Calculated properties

## trigonal In$_{3}$Pt$_{2}$ in P$\bar{3}$m1, No. 164
r²SCAN results
ρ: 12.13 g/cc
formation energy ΔE$_{cp}$ relative to the most competing phases: 14 meV/atom
cohesive energy: 4.31 eV/atom
Fermi-level density of states: 0.20 per eV per atom

## hexagonal AlLiB$_{4}$ in P6/mmm, No. 191
r²SCAN results
ρ: 2.47 g/cc
formation energy ΔE$_{cp}$ relative to the most competing phases: 66 meV/atom
cohesive energy: 5.13 eV/atom
Fermi-level density of states: 0.19 per eV per atom

## hexagonal InCuY in P$\bar{6}$2m, No. 189
r²SCAN results
ρ: 7.07 g/cc
formation energy ΔE$_{cp}$ relative to the most competing phases: -37 meV/atom
cohesive energy: 3.97 eV/atom
Fermi-level density of states: 0.37 per eV per atom

## LiSiAsSe in P3m1
r²SCAN results
ρ: 3.58 g/cc
cohesive energy: 3.54 eV/atom

## Sc2In6SnC in R-3m
r²SCAN results
ρ: 6.57 g/cc
formation energy ΔE$_{cp}$ relative to the most competing phases: 80 meV/atom
cohesive energy: 3.58 eV/atom
Fermi-level density of states: 0.54 per eV per atom

## cubic InLi$_{3}$ in Fm$\bar{3}$m, No. 225
r²SCAN results
ρ: 3.07 g/cc
formation energy ΔE$_{cp}$ relative to the most competing phases: 9 meV/atom
cohesive energy: 2.07 eV/atom
Fermi-level density of states: 0.37 per eV per atom

## tetragonal KH$_{4}$ClF$_{4}$ in I4$_{1}$/a, No. 88
r2SCAN+rVV10 results
ρ: 1.72 g/cc
formation energy ΔE$_{cp}$ relative to the most competing phases: 9 meV/atom
cohesive energy: 3.32 eV/atom

## monoclinic BeOHF in Cc, No. 9
r²SCAN results
ρ: 2.14 g/cc
formation energy ΔE$_{cp}$ relative to the most competing phases: -19 meV/atom